Simulation summary

r²SCAN predicts that the Ta3Lu2Ba6TlO18(01-13) surface (space group P-3, no. 147) has a surface energy γ of 1.18 J m⁻².